Simulation summary

[optB88-vdW] NbNi5 (space group F-43m), V substituting for Nb, 1 in 4: density of states within about 0.4 eV of the Fermi level = 0.981 states/eV per atom
[HSE06] SiSn (space group I-4m2), point defect Ga_{Sn} (next to 4 Sn), substituted fraction x = 1/25: density of states within about 0.4 eV of the Fermi level = 0.098 states/eV per atom
[rev-vdW-DF2] Cu₄NbPd (space group F-43m), point defect V_{Nb}⁰, simulation box of 24 atoms: density of states within about 0.4 eV of the Fermi level = 0.465 states/eV per atom
[HISS] Al₇IrPd₈ (space group P1), middle impurity pair: density of states within about 0.4 eV of the Fermi level = 0.290 states/eV per atom
[PBEsol] Al₂C₂MnMo₃ (space group Cm): density of states within about 0.4 eV of the Fermi level = 0.518 states/eV per atom, spin polarisation near the Fermi level = -15.24 %, largest spin moment on one atom = 1.561 μB
[HSE06] MgY2CoC (space group P4/mmm), Pd substituting for Co, 25% Pd: density of states within about 0.4 eV of the Fermi level = 0.464 states/eV per atom
[HSE12s] AlSc₆Sn (space group P4/mmm), point defect Cd_{Sn}, substituted fraction x = 1/4: density of states within about 0.4 eV of the Fermi level = 1.195 states/eV per atom
[PBEsol] CSiV₂ (space group P6₃/mmc), point defect C_{Si}⁰, simulation box of 32 atoms: density of states within about 0.4 eV of the Fermi level = 0.613 states/eV per atom
[HISS+SOC] 2H-NbS₂, point defect Ni_{Nb}, substituted fraction x = 1/8 (remark: doubtful: the cells may differ in a second way, such as a distortion that only some of them made, so their differences needn't come from the stated change): density of states within about 0.4 eV of the Fermi level = 0.312 states/eV per atom
[PBEsol] Al₂Au₃ (space group R-3m), point defect Al_{Au}⁰ (12-fold site), simulation box of 35 atoms: density of states within about 0.4 eV of the Fermi level = 0.336 states/eV per atom
[r2SCAN] Ba₆PdRh (space group C2/m), point defect V_{Pd}⁰, simulation box of 32 atoms: density of states within about 0.4 eV of the Fermi level = 0.800 states/eV per atom
[r2SCAN+rVV10] Co₂Cu₂Ni₃ (space group I4mm): density of states within about 0.4 eV of the Fermi level = 0.784 states/eV per atom, spin polarisation near the Fermi level = -62.76 %, largest spin moment on one atom = 1.982 μB
[PBEsol] AgPd (space group P-6m2), point defect Ag_{Pd}⁰, simulation box of 36 atoms: density of states within about 0.4 eV of the Fermi level = 0.483 states/eV per atom
[LDA] MoNb₂S₈Ta (space group Pmm2), point defect V_{S}⁰ (site 3 of 4), simulation box of 24 atoms (remark: doubtful: the average over energy may be far from the value at the Fermi level itself, and can even change the other way): density of states within about 0.4 eV of the Fermi level = 0.526 states/eV per atom
[r2SCAN] MnScSi (space group Pnma): density of states within about 0.4 eV of the Fermi level = 0.732 states/eV per atom, spin polarisation near the Fermi level = -22.97 %, largest spin moment on one atom = 3.582 μB
[PBEsol] Co₃Cu (space group P-6m2), point defect Pd_{Cu}, 25% Pd-doped: density of states within about 0.4 eV of the Fermi level = 0.974 states/eV per atom, spin polarisation near the Fermi level = -53.15 %, net spin moment of the cell = 19.45 μB, largest spin moment on one atom = 1.760 μB
[v2-sregTM] Mg₅PdZn₂ (space group Fmmm), point defect V_{Pd}⁰, simulation box of 32 atoms: density of states within about 0.4 eV of the Fermi level = 0.325 states/eV per atom
[HSE06+D3(BJ)] TiPtSTe3 (space group P3m1), neutral Te vacancy (site 2 of 3), 24-atom cell: density of states within about 0.4 eV of the Fermi level = 0.311 states/eV per atom, spin polarisation near the Fermi level = 34.64 %, net spin moment of the cell = 0.544 μB, largest spin moment on one atom = 0.421 μB
[HSE06] AgCuIn₄ (space group Cccm), point defect Pd_{Cu}, substituted fraction x = 1/6 (remark: doubtful): density of states within about 0.4 eV of the Fermi level = 0.317 states/eV per atom
[r2SCAN] WRh5 (space group P-62m), neutral Rh vacancy (next to 9 Rh and 3 W), 36-atom cell: density of states within about 0.4 eV of the Fermi level = 0.974 states/eV per atom
[HSE12] AuGeNa (space group Imm2), point defect V_{Ge}⁰, simulation box of 24 atoms: density of states within about 0.4 eV of the Fermi level = 0.237 states/eV per atom
[r2SCAN+SOC] Au₃Cu₂ (space group R-3m), point defect Ag_{Au} (next to 9 Au and 3 Cu), substituted fraction x = 1/21: density of states within about 0.4 eV of the Fermi level = 0.300 states/eV per atom
[r2SCAN] Cu₄MgZn₃ (space group P4/mmm), point defect V_{Cu}⁰, simulation box of 32 atoms: density of states within about 0.4 eV of the Fermi level = 0.253 states/eV per atom
[PBEsol] CaIrO3 (space group P6322), Rh substituting for Ir, 1 in 6: density of states within about 0.4 eV of the Fermi level = 0.420 states/eV per atom